Simulation summary

DFT (r2SCAN) gives Ce2IrGe (P21/m) (remark: doubtful: it includes the strain energy of another functional's geometry) an energy of formation of -0.85 eV per atom. DFT (r2SCAN) gives titanium iridium copper silicide (Ti2Ir3CuSi4) (P-4m2, No. 115) an energy of formation of -0.67 eV per atom.